We ran DFT (PBEsol) on HfNbCrN3 (C2/m) (remark: not the ground state) and found that its density of states within about 0.4 eV of the Fermi level is 0.434 states/eV per atom, its spin polarisation near the Fermi level is 3.47 %, its highest zone-centre vibration of the computed cell is 679.5 cm⁻¹, its largest spin moment on one atom is 2.056 μB and its energy relative to the Imm2 order is -8.062 meV/atom. We ran r2SCAN meta-GGA on trigonal F₆Li₂W (P3̄1c) (remark: doubtful: the average over energy may be far from the value at the Fermi level itself, and can even change the other way) and found that its density of states within about 0.4 eV of the Fermi level is 0.903 states/eV per atom. When hexagonal Co₆Ge₆Ti (P6/mmm) (-0.75% [0001] uniaxial strain) is calculated with r2SCAN meta-GGA, the density of states within about 0.4 eV of the Fermi level is 0.613 states/eV per atom, the energy relative to the unstrained cell is 0.732 meV/atom and the uniaxial stress, positive in tension is -2.687 GPa. We ran r2SCAN-L on tetragonal Co₂PdPt (P4/mmm) (alternating spin-up and spin-down (100) planes) and found that its density of states within about 0.4 eV of the Fermi level is 1.122 states/eV per atom and its largest spin moment on one atom is 1.901 μB. When monoclinic Al₂Co₆Ga₃In (Cm) is calculated with MS0, the density of states within about 0.4 eV of the Fermi level is 0.566 states/eV per atom. We ran HSE06 hybrid DFT on Ni8Sb2P (C2/m) and found that its density of states within about 0.4 eV of the Fermi level is 0.316 states/eV per atom. When tetragonal Ba₅Cd₈La₂Sr (I4/mmm) (at the lattice parameters of Ba₅SrLa₂In₈) is calculated with HSE12, the density of states within about 0.4 eV of the Fermi level is 0.702 states/eV per atom. We ran DFT (PBEsol) on orthorhombic O₉V₄ (Pnma) (+1.5% [010] uniaxial strain) and found that its density of states within about 0.4 eV of the Fermi level is 0.323 states/eV per atom, its spin polarisation near the Fermi level is 52.48 %, its largest spin moment on one atom is 0.768 μB, its energy relative to the unstrained cell is 2.015 meV/atom and its uniaxial stress, positive in tension is 3.784 GPa.